Q: What does r2SCAN+rVV10 give for PbZn(OH)6 [R-3]?
A: The density is 5.12 g/cm³ and the cohesive energy is 3.72 eV/atom.